Simulation summary

formula & symmetry & system & functional & remark & effective activation energy at 300 °C of diffusion by the Re antisite-vacancy pair, formation plus migration (along c) [eV] \\
\hline
tetragonal AlRe$_2$ & I4/mmm & Re-rich by 0.2 at.% & PBEsol + dilute-defect thermodynamics & the same calculation in r2SCAN missed its lab check on diffusion in compounds & 6.42 \\